surface reaction cyclo[CH2CH2CH2CH2CH2CH2CH2CH](ads) → cyclo[CH2CH2CH2CH2CH2CH2CHCH](ads) + H(ads) on Ru(0001) by optB88-vdW//rev-vdW-DF2 (remark: not checked against measurements) → reaction energy (each species adsorbed separately) -0.59 eV
BH2Cl(ads) → BHCl(ads) + H(ads) on the Mo(321) surface by RPBE//rev-vdW-DF2 (remark: not checked against measurements) → reaction energy (each species adsorbed separately) -0.14 eV